DFT results

r2SCAN+rVV10 with HSE06 band edges gives Sc_i in CF2Sc2 (space group P-3m1) (defect formation energy minimized over growth conditions) (remark: further charges may be stable) a formation energy with Fermi level at valence band top (charge +2) of -0.25 eV and a formation energy with Fermi level at valence band top (charge +1) of 1.27 eV.

r2SCAN with HSE06 band edges gives N vacancy in Zn2VN3 (space group Cmc21) (site 8b at 0.15 0.18 0.39, in equilibrium with the phases into which the crystal would decompose) a formation energy with Fermi level at valence band top (charge -1) of 4.13 eV.

r2SCAN with HSE06 band edges gives interstitial In in wolframite-type InVO4 (space group P2/c) (in the growth that favours it most) (remark: further charges may be stable) a formation energy with Fermi level at valence band top (charge +2) of -1.84 eV.

r2SCAN with HSE06 band edges gives O_i in Ruddlesden–Popper Ba3O7Zr2 (defect formation energy minimized over growth conditions) a formation energy with Fermi level at valence band top (charge +2) of 0.98 eV.

r2SCAN with HSE06 band edges gives vanadium on the Na site in F2NaO2V (space group P2_1) (defect formation energy minimized over growth conditions) (remark: further charges may be stable) a formation energy with Fermi level at valence band top (charge +3) of -6.63 eV and a formation energy with Fermi level at valence band top (charge +2) of -4.38 eV.